DFT results

| Crystal | Space group | System | Functional | Remark | Result |
|---|---|---|---|---|---|
| Mo | Im$\bar{3}$m | [001] step on the (110) surface, unreconstructed, monatomic height | PBEsol | not checked against measurements; not resolved from the numerical error | step-step repulsion coefficient A (in an energy per length of A/w² for terraces of width w) -195 meV Å |
| Ru(0001), with a quarter layer of O in hcp hollows (2×2) | - | surface Ru atom (bonded to 9 Ru, and to O and C of the adsorbate; 1.2 Å below the adsorbate-free surface's top heavy atom; one of 3 alike) beside intact adsorbed tricarbonyl(2,3-dimethylbutadiene)ruthenium, coverage 0.99 per nm² | r2SCAN ΔSCF on r2SCAN+rVV10 geometries | its lab check passed, but had no case like this; at best metastable, as a reacted form is lower | core-level Ru 3d5/2 binding energy (from the Fermi level, calibrated to one measured line) 279.83 eV; core-level Ru 3d5/2 binding-energy shift (relative to the substrate's own line) -0.16 eV; initial-state part of the Ru 3d5/2 shift (relative to the substrate's own line) -0.15 eV; final-state (screening) part of the Ru 3d5/2 shift (relative to the substrate's own line) -0.01 eV |
| a 6-atom Pd cluster on monolayer WSe2 | - | lowest flat-lying form | r2SCAN+rVV10 | - | shortest Pd-Pd distance within the cluster 2.74 Å; shortest distance to a surface Se atom 2.39 Å; net Bader charge on the cluster -0.08 e; net Hirshfeld spin moment on the cluster 0.0 μB; adhesion energy against the free cluster frozen in this shape (positive if bound) 6.46 eV |
| hydroxylated α-cristobalite SiO$_{2}$(101) with 4.9 single silanols per nm² | - | reaction O-SiH2(NHtBu)* + H → O-SiH2* + tBuNH2 (ligand's removal by a hydrogen atom; following O-H* + SiH2(NHtBu)2 → O-SiH2(NHtBu)* + tBuNH2; the grafted Si is bonded to one O of the surface), in-plane supercell area 1.63 nm² | RPBE//r2SCAN+rVV10 | not checked against measurements | adsorption energy before reaction (negative if bound) 0.10 eV; reaction energy (from the separated reactants to the separated products) -0.36 eV; reaction energy (from the separated reactants to the separated products, at the best site found) -0.34 eV |
| gas-phase reaction CI2 → CI + I | - | - | a collision-limit estimate on ωB97M-V//PBE0-D3(BJ) | not checked against measurements | log10 of an upper bound on the high-pressure rate constant in s⁻¹ (200 °C) -4.6; log10 of an upper bound on the high-pressure rate constant in s⁻¹ (300 °C) -1.0; log10 of an upper bound on the high-pressure rate constant in s⁻¹ (400 °C) 1.5 |
| gas-phase dissociative ionization e⁻ + c-C5F8 → C5F7⁺ (SMILES F[C]1C(F)=C(F)C(F)(F)C1(F)F) + F + 2 e⁻ | - | parent molecule: octafluorocyclopentene | r2SCAN-D4//ωB97X-D3(BJ) | - | thermochemical threshold energy at 0 K 12.94 eV |
| the gas-phase dissociative ionization e⁻ + ZrF3(OH) → ZrF2(OH)⁺ + F + 2 e⁻ | - | - | CCSD(T)//ωB97X-D3(BJ) | not checked against measurements | thermochemical threshold energy at 0 K 14.11 eV |
| aqueous-phase attack of the HF$_{2}$⁻ ion that cleaves the Si–N bond of SiF$_{3}$-NH$_{2}$ (a cluster representing silicon nitride) | - | 3 additional explicit H₂O, etchant at 1 mol L⁻¹, associative reaction path | ωB97M-V/C-PCM//B3LYP-D4 | this method missed its lab check; another path, with a much lower barrier, may be taken instead; ωB97M-V's Si-N barriers are far below those from measured etch rates | Gibbs energy barrier at 25 °C (largest rise from the reactants or any minimum reached first) 36.2 kJ/mol; log10 of the Eyring rate per bond in s⁻¹ (25 °C, 1 mol/L of etchant) 6.4 |
| amorphous oxide with a metal composition of In:Ga:Zn = 3:1:1 | - | O atom (bonded to 3 In; 3.25 Å from the defect) at an O vacancy (charge 0; the missing O was bonded to 2 In and 1 Ga; nearest metals Ga at 1.6 Å, In at 1.9 Å, In at 2.6 Å, In at 3.5 Å and In at 3.7 Å) | r²SCAN | such values missed their lab check; a learned potential made the glass; it may ionize in a larger cell | quadrupole coupling C_Q of ¹⁷O 4.09 MHz; field-gradient asymmetry η 0.55 |
| the aqueous cleavage of the In-Sb bond of InCl2(H2O)-SbH2 (a cluster model of InSb) by acid hydrolysis with H3O⁺ | - | 3 further explicit waters, etchant at 1 mol/L, hydrolysis | PBE0-D3(BJ)/SMD//B3LYP-D4 | this method missed its lab check; no saddle was found, so a constrained structure stands in for it; includes the metal's uptake of water; the metal may hold too few waters | Gibbs energy of the second transition state relative to the separated reactants (In-Sb breaks, 25 °C) 73.5 kJ/mol |
| reaction Al(CH3CH(CH2)CH3)(N(CH3)2)* → Al(N(CH3)2)* + CH3CH(CH2)CH3* on Al-terminated γ-TiAl(110) | - | - | r2SCAN+rVV10//rev-vdW-DF2 | this method puts whole depositions too far uphill; the slab's lower magnetic state isn't used | reaction energy (each species adsorbed separately) 0.97 eV |
| Si$_{4}$O$_{5}$N$_{2}$-covered Si(001) | - | Si atom (bonded to 3 O at 1.64 to 1.68 Å and 1 Si at 2.56 Å; 1.3 Å from the defect's centre; 3.8 Å into the amorphous Si4O5N2 from the interface) at an O vacancy (charge 0; 2.7 Å into the amorphous Si4O5N2 from the interface) in a stack | PBEsol ΔSCF on HSE06 geometries | atoms' shifts narrowly missed their lab check; one small model of the interface; the frozen core made Si's shifts 12% too large in test molecules | core-level Si 2p binding-energy shift (relative to the same atom without the defect) -0.72 eV; initial-state part of the Si 2p shift (relative to the same atom without the defect) -0.05 eV; final-state (screening) part of the Si 2p shift (relative to the same atom without the defect) -0.67 eV |
| ZrSiO$_{4}$ | I4$_{1}$/amd | nitrogen replacing oxygen, charge 0, spin 1/2, about Cs symmetry, nucleus: N with 1 Si at 1.71 Å and 2 Zr at 2.19 to 2.28 Å, part of the defect and with the most spin | DD-PBE0 on HSE06 geometries | - | isotropic ¹⁴N hyperfine coupling a 21.6 MHz; axial ¹⁴N hyperfine coupling b (A∥ = a + 2b) 38.5 MHz; quadrupole coupling eQVzz/h of ¹⁴N 6.03 MHz; net spin on the atom (in its Voronoi cell) 0.870 electrons |
| clean ($\bar{1}$11)-oriented monoclinic HfO$_{2}$ surface | - | C atom (in C5H7O2; bonded to O and 2 C; one of 2 alike) of reacted acetylacetone (enol) (split into C5H7O2 (on Hf) and H (on O)), surface concentration Γ = 0.76 nm⁻² | r2SCAN+rVV10 | other products may be lower | bond length C-O 1.28 Å; shortest bond length C-C 1.40 Å; longest bond length C-C 1.50 Å; height above the adsorbate-free surface's top heavy atom 2.0 Å |
| ordered InAs$_{0.25}$P$_{0.75}$ | P$\bar{4}$3m | oxygen replacing phosphorus, ordered alloy | DD-RSH-CAM | - | distance from the O atom to its nearest neighbour, In (charge 0) 2.28 Å; displacement of the O atom from the lattice site (charge 0) 0.00 Å; distance from the O atom to its nearest neighbour, In (charge -1) 2.08 Å; displacement of the O atom from the lattice site (charge -1) 0.61 Å |
| H-terminated Si(110) (one H per top-layer Si atom) | - | C atom (in C5H9O2; bonded to H, O and 2 C) of reacted acetylacetone (enol) (turned into C5H9O2 (with H from the slab, on Si)), surface concentration Γ = 0.80 nm⁻² | HSE06 ΔSCF on r2SCAN+rVV10 geometries | other products may be lower | core-level C 1s binding energy (from the vacuum level of the adsorbate-free surface, calibrated to one measured line) 291.19 eV |
| initially bare wurtzite ZnO(10-10), after adsorbing 0.7 HBr per nm² | - | reaction HBr(g) → HBr(surface, split or whole), 1.34 nm² cell | HSE06//r2SCAN+rVV10 | not checked against measurements | mean reaction energy (from zero up to this coverage) -2.20 eV |
| gaseous FeF(CO)4⁺ | - | quintet, cation of: tetracarbonylfluoroiron | ωB97X-D3(BJ) | a ground state's spin is unsure | zero-point energy 0.823 eV |
| adsorbate-free W (110) facet | - | O atom (in C6H15O3Si; bonded to C and Si, and to W of the surface; one of 2 alike) of reacted Si(OEt)4 (split into C6H15O3Si (on W) and C2H5O (on W)), surface concentration Γ = 0.88 nm⁻² | r2SCAN ΔSCF on r2SCAN+rVV10 geometries | not checked against measurements; other products may be lower | core-level O 1s binding-energy shift (relative to O bonded to C and Si in gaseous Si(OEt)4, after adding the adsorbate-free surface's work function) -0.43 eV; initial-state part of the O 1s shift (relative to O bonded to C and Si in gaseous Si(OEt)4, after adding the adsorbate-free surface's work function) 2.27 eV; final-state (screening) part of the O 1s shift (relative to O bonded to C and Si in gaseous Si(OEt)4, after adding the adsorbate-free surface's work function) -2.70 eV |
| an isolated pair of neutral V and Tc atoms | - | lowest electronic state found, spin-unrestricted | scalar-relativistic r2SCAN | spin-contaminated, so the true ground state's may differ | net number of unpaired spins (0.45 Å apart) 0.00; net number of unpaired spins (0.5 Å apart) 0.00; net number of unpaired spins (1.3 Å apart) 0.00; net number of unpaired spins (1.4 Å apart) 0.00 |
| TaN | P$\bar{6}$m2 | interstitial boron, most stable site, B takes a site of N and pushes that atom out, B next to 1 N, host N displaced off the lattice sites, B taken from α-rhombohedral B | r²SCAN | not checked against measurements | solution energy (without zero-point energy) 5.55 eV |
| gaseous NbFCl | - | name: chlorofluoroniobium | binary-encounter-Bethe (BEB) theory on Hartree-Fock orbitals with an ωB97M-V threshold | not checked against measurements; Hartree-Fock's electronic state may differ from DFT's | total electron-impact ionization cross section at 10 eV 0.229 Å²; total electron-impact ionization cross section at 12 eV 0.580 Å²; total electron-impact ionization cross section at 15 eV 1.62 Å²; total electron-impact ionization cross section at 20 eV 3.53 Å²; total electron-impact ionization cross section at 30 eV 6.08 Å²; total electron-impact ionization cross section at 50 eV 8.07 Å² |
| gaseous RhBr4 | - | name: rhodium tetrabromide | binary-encounter-Bethe (BEB) theory on Hartree-Fock orbitals with an ωB97M-V threshold | not checked against measurements; its ionization threshold is unsure; Hartree-Fock's electronic state may differ from DFT's | total electron-impact ionization cross section at 10 eV 0.0233 Å²; total electron-impact ionization cross section at 12 eV 0.478 Å²; total electron-impact ionization cross section at 15 eV 3.13 Å²; total electron-impact ionization cross section at 20 eV 7.83 Å²; total electron-impact ionization cross section at 30 eV 13.7 Å²; total electron-impact ionization cross section at 50 eV 18.1 Å² |
| isolated Cu adatom at an Ta-alloyed A-type step edge on Cu(111) (Ta in alternate edge sites) | - | - | RPBE | the added element's arrangement is assumed | energy at the step's foot relative to the terrace -0.815 eV |
| Si₂Ge≡Si• defect at a HfO$_{2}$/SiO$_{2}$ dielectric on Si$_{0.75}$Ge$_{0.25}$(001) pseudomorphic to Si | - | 0.4 Å into the Si0.75Ge0.25 from interface 1, the upper (001) face of Si0.75Ge0.25 against SiO2, total charge 0, reaction: Si-H → bare Si + H on a nearby anion | RPBE + transition-state theory with a kT/h prefactor | one path at one site in one model; the same calculation in HSE06 missed its lab check | log10 of the zero-point-corrected forward rate per second (at 125 °C) -17.4; log10 of the zero-point-corrected forward rate per second (at 400 °C) -4.8; log10 of the zero-point-corrected reverse rate per second (at 125 °C) 9.8; log10 of the zero-point-corrected reverse rate per second (at 400 °C) 11.3 |
| CsCl-type RuAl with a Σ19 (331)[1$\bar{1}$0] symmetric tilt grain boundary | - | - | r²SCAN | not checked against measurements | work of separation 3.61 J/m² |
| the gas-phase ligand exchange RhCl3 + Si2H6 → RhHCl2 + SiH3SiH2Cl | - | - | CCSD(T)//ωB97X-D3(BJ) | not checked against measurements; a ground state's spin is unsure; a large T1 diagnostic | reaction enthalpy at 298 K -102.7 kJ/mol |
| Ir in place of one Al atom 4.2 Å below the Al/Ni-terminated NiAl(110) surface | - | - | rev-vdW-DF2 | this method missed its lab check on pure metals | substitution energy (Ir taken from solid Ir, Al returned to solid Al) 1.36 eV |
| SiO$_{2}$/4H-SiC structure (polar faces) after nitridation | - | O atom (bonded to 1 H at 1.03 Å, 1 C at 1.57 Å and 1 Si at 1.79 Å; bonded to the added H; 0.7 Å into the amorphous SiO2 from the interface at the C face (000-1) of 4H-SiC) at interstitial H (charge +1; 0.8 Å into the amorphous SiO2 from the interface at the C face (000-1) of 4H-SiC) in a stack | PBEsol ΔSCF on HSE06 geometries | atoms' shifts narrowly missed their lab check; one small model of the interface | core-level O 1s binding-energy shift (relative to the same atom without the defect) 2.60 eV; initial-state part of the O 1s shift (relative to the same atom without the defect) 2.74 eV; final-state (screening) part of the O 1s shift (relative to the same atom without the defect) -0.14 eV |
| gas-phase dissociative electron attachment e⁻ + Ge(OH)(acac) → Ge(acac)⁻ + OH | - | acac: acetylacetonato | PBE0-D3(BJ)//ωB97X-D3(BJ) | not checked against measurements; a ground state's spin is unsure | thermochemical threshold energy at 0 K 3.55 eV |
| Zr-doped o-HfO$_{2}$ (Pca2₁) at 25% of the cation sites, with the dopants layered in successive adjacent cation planes perpendicular to b | - | uniform P → −P switching, polar ↔ spacer layer conversion, unstressed Hf$_{24}$Zr$_{8}$O$_{64}$ cell | LDA | the same calculation in r2SCAN+rVV10 missed its lab check; another path to the same state is lower; real films switch at far lower fields | intrinsic coercive field from the path's steepest slope (forward) 22.6 MV/cm; intrinsic coercive field from the path's steepest slope (backward) 22.7 MV/cm |
| gas-phase dissociative ionization e⁻ + Si(nPr)(OMe)2 → Si(OMe)2 + nPr⁺ (rearranged) + 2 e⁻ | - | - | ωB97M-V//ωB97X-D3(BJ) | not checked against measurements | thermochemical threshold energy at 0 K 8.49 eV |